Computed values

Compound, Space group, Case, Functional, Remark, Result, expt.
A15 V3Au, Pm-3n, "double counting: fixed, kelvin: 600", "r²SCAN+DMFT at 600 K with a fixed double counting, paramagnetic", -, band gap of the paramagnetic state from DMFT 0.0 eV; DMFT mass enhancement 1.42; DMFT electronic specific heat coefficient per formula unit 27.9 mJ/(mol K²), "V3Au (A15, Pm-3n): band gap 0 eV (a metal, no gap)"
OsSbTe, "P2₁/c, no. 14", -, r²SCAN+rVV10, -, formation energy from the elements -0.14 eV/atom, -
Sc₈As₄S₃, "C2/m, no. 12", -, r2SCAN meta-GGA, 100% if the elements aren't told apart, largest {hkl} Wulff area fraction 34 %, -
Al₂₇Sb₂₆N, "P1, no. 1", -, HSE06 hybrid DFT, -, computed electronic band gap 1.16 eV, -
YNi₄In₆(101̄1), "P6̄m2, no. 187", no spin, r2SCAN meta-GGA, -, surface energy γ 1.07 J/m², -
Li₃Cu₈(11̄1), "P1̄, no. 2", -, r2SCAN meta-GGA, -, WF 3.20 eV, -
Pb16PdTi15O48, I4mm, -, HSE06 hybrid DFT, -, computed electronic band gap 2.19 eV, -
ThFeAsN, P4/nmm, (101) surface, r2SCAN meta-GGA, -, surface energy γ 1.19 J/m², -